First-principles data

| compound | case | functional | remark | In 3d core-level shift (CLS) from the mean In binding energy in the pristine film [eV] |
|---|---|---|---|---|
| low-density non-crystalline InGaZnO4 (mass density 5.24 g/cm³) | In atom (neighbours O at 2.10, 2.10, 2.11, 2.18 and 2.19 Å; nearest metal Zn at 2.96 Å), sample 8, generated by quenching, no defect introduced | HSE06 ΔSCF on r2SCAN geometries | not checked against measurements; a learned potential made the glass | -0.39 |